Calculated properties

Task: estimate the DFT (LDA) result for InCu2SiS4 in I-42m, #121 (on the lattice of AuCu2SiS4).
Answer: density of states within about 0.2 eV of the Fermi energy 0.238 states/eV per atom